{"compound": "Mn3Al3SiGe2", "space_group": "No. 42", "method": "TM", "E_mix (ref. MnAlSi and MnAlGe, both I4mm) [meV atom⁻¹]": 7.929}